DFT results

Crystal & Symmetry & Theory & Mean atomic volume [Å^3/atom] \\
\hline
Zn4Sn3GeN8 & P1 & PBEsol & 13 \\
Zn$_4$OTe$_2$S & #111 & OFR2 & 21 \\
Al2Te5 & I4/m & r2SCAN & 33 \\
HfZrSnC & #187 & r2SCAN & 18 \\